Computed values

DD-r²SCANH with spin-orbit coupling predicts that MgW2S7 (space group C2, monoclinic) has a DD-r2SCANH minimum direct gap minus fundamental gap of 0.05 eV.

DD-r²SCANH with spin-orbit coupling predicts that In6WO12 (space group R-3, rhombohedral) has a DD-r2SCANH minimum direct gap minus fundamental gap of 0.00 eV.